Q: What does r²SCAN give for GaAlN2 (Cm)?
A: The electron band mass is 0.25 m_0.

Task: estimate the HSE result for CaLi4Sb2 (R-3m).
Answer: electron band mass 0.34 m_0

Q: What does GAM give for ZnWO4 (P2/c) (+2% biaxial strain in the (010) plane, other dimensions held)?
A: The electron band mass is 1.64 m_0.

Q: What does r²SCAN give for KNaBeGeCl6 (R3) (+2% biaxial strain in the (0001) plane, other dimensions held) (remark: doubtful)?
A: The electron band mass is 1.66 m_0.

Q: What does GGA-PBEsol give for SnSi5N8 (I-4)?
A: The electron band mass is 0.39 m_0.

Task: estimate the rev-vdW-DF2 result for Ba3SrGe2O6 (P-3m1) (-1% equibiaxial strain in (10-10)) (remark: doubtful).
Answer: electron band mass 0.73 m_0

Q: What does GLLB-SC give for ScCuS2 (R-3m)?
A: The electron band mass is 0.73 m_0.

Q: What does r2SCAN+D3(BJ)-ATM give for BaSbSe2F (P21/c)?
A: The electron band mass is 0.45 m_0.

Task: estimate the rVV10 result for C14H12N2S4 (P-1) (remark: doubtful).
Answer: electron band mass 1.33 m_0

Q: What does r²SCAN give for BaAgNaSe2 (Cmme) (lattice parameters set to BaAgCuSe2 values)?
A: The electron band mass is 0.20 m_0.

Q: What does PBEsol+SOC give for GaAlSTeSe (P1)?
A: The electron band mass is 0.26 m_0.

Q: What does GGA-PBEsol give for Ba2YLuAu2Te6 (C2/m)?
A: The electron band mass is 0.58 m_0.